Calculated properties

DFT-PBE gives LaMgCu2 (P63/mmc) a density of 5.72 g/cm³, a decomposition energy (negative if stable) of 3 meV/atom, an atomization energy per atom of 3.38 eV per atom and a DOS at EF of 0.84 per eV per atom.

r²SCAN+U predicts that monoclinic ZnFeOF3 (Cc, monoclinic) has a magnetization M of 0.0 μ_B/atom.

DFT-PBE gives hexagonal cesium hexafluoroniobate (P63mc, hexagonal) a density of 1.85 g/cm³, a decomposition energy (negative if stable) of 34 meV/atom and an atomization energy per atom of 5.00 eV per atom.

DFT-PBE predicts that orthorhombic Sr2Pt (Pnnm, orthorhombic) has a magnetization M of 0.0 μ_B/atom.

DFT-r2SCAN gives cubic Ru2HfIn (Fm-3m, cubic) a density of 12.45 g/cm³, a decomposition energy (negative if stable) of 42 meV/atom, an atomization energy per atom of 5.85 eV per atom and a DOS at EF of 0.95 per eV per atom.

DFT-HSE06 gives LuAgSe2 (R-3m) a theoretical band gap Eg of 2.5 eV.

r²SCAN+U gives trigonal Co4Sb2O7 (P3m1, trigonal) an enthalpy of formation of -1.3 eV per atom.

DFT-PBE predicts that CoAsS (Pmn21) has an enthalpy of formation of -0.5 eV per atom.

r²SCAN+D3 gives LiCl·6H2O (Fmm2) a density of 1.64 g/cm³ and a decomposition energy (negative if stable) of 26 meV/atom.

r²SCAN+rVV10 predicts that NaLaS2 (R-3m) has an enthalpy of formation of -2.1 eV per atom.

DFT-PBE gives tetragonal Eu6O5Br4 (P-4m2, tetragonal) a magnetization M of 2.7 μ_B/atom.

r²SCAN+rVV10 predicts that CsAg2PS4 (C2) has an enthalpy of formation of -0.6 eV per atom.